Computed values

Compound; Case; Method; Remark; Result
an O vacancy with added 2 F near the interface of amorphous SiO2 on amorphous InGaZnO4; 3.3 Å into the amorphous InGaZnO4 from interface 1; HSE06; "one site in one model; includes a wider rearrangement of the stack; not checked against measurements"; total energy gain from adding 2 free F atoms, charge state 0 throughout 8.96 eV
intermediate in the aqueous oxidation of the Ge-Si bond of Ge(OSiH3)(SiH3)2-SiH3 (a cluster model of SiGe under its native oxide) by peracetic acid; "3 further explicit waters, etchant at 1 mol/L, multistep oxidation; at this point: with the bond whole"; ωB97M-V/SMD//B3LYP-D4; -; "Wiberg bond index of the Ge–Si bond to the leaving group 0.86; intrinsic atomic orbital (IAO) charge on the Ge center 0.22 e; partial charge on the leaving silicon from intrinsic atomic orbital analysis 0.62 e"
H atom transfer from adsorbed SiHF2 to the Si-terminated C54-TiSi2(111) surface, leaving SiF2*; -; rev-vdW-DF2; -; "Si-H separation at the saddle point for the dissociating bond 1.66 angstrom; magnitude of the imaginary frequency at the transition state in the rigid-slab approximation 70 cm^-1; net Bader charge of the adsorbate at the transition state -0.53 e; ZPE(TS) − ZPE(reactant state) -0.04 eV"
isolated neutral Ni–I diatomic system; lowest electronic state found, head-on collision, by centre-of-mass energy; scalar-relativistic PBE0; not checked against measurements; "closest-approach distance at 1 eV 1.798 angstrom; closest-approach distance at 3 eV 1.719 angstrom; closest-approach distance at 10 eV 1.557 angstrom; closest-approach distance at 30 eV 1.349 angstrom; closest-approach distance at 100 eV 1.091 angstrom; closest-approach distance at 300 eV 0.869 angstrom"